Sc3Rh2Pt in P4/mmm, point defect Ti_Sc (next to 4 Pt and 4 Rh), with 3.7% titanium | HSE06 hybrid DFT | density of states within about 0.4 eV of the Fermi level: 0.377 states/eV per atom
CrRu2Zn in P4/mmm | MVS | density of states within about 0.4 eV of the Fermi level: 0.907 states/eV per atom
MgPt5Ga in P4/mmm, point defect B_i⁰, 28 atoms per supercell, pure elements as reference | N12 (remark: doubtful: it includes the strain energy of another functional's geometry) | defect formation energy: -0.87 eV
PdAg4Zn5 in P4/mmm, (101) surface, 9.1 Å thin film | HSE06 hybrid DFT | calculated band gap: 0.00 eV
AgTlO2 in R-3m, point defect Au_Ag, with 6.25% gold | AM05 (remark: doubtful) | density of states within about 0.4 eV of the Fermi level: 0.301 states/eV per atom
HfNi2Te3 in C2/m | PET-OMat-S (machine-learned potential) | shear modulus (Hill average): 21.23 GPa | Young's modulus (Hill average): 55.34 GPa | Poisson's ratio (Hill average): 0.303 | longitudinal speed of sound in a polycrystal: 3.053 km/s | transverse speed of sound in a polycrystal: 1.623 km/s | elastic Debye temperature: 189.0 K
Ra2TeH2 in I4/mmm | DFT (PBEsol) | energy of formation: -0.94 eV/atom
Mg2Pt5Au in Pbam, neutral Au-on-Pt antisite (site 2 of 3), 32-atom cell, from the pure elements | DFT (PBEsol) | defect formation energy: 0.12 eV